| formula | symmetry | theory | remark | formation energy from the elements [eV atom⁻¹] |
|---|---|---|---|---|
| trigonal Zn₄SeTe₃ | P3m1 | DFT-PBE | doubtful: it includes the strain energy of another functional's geometry | -0.50 |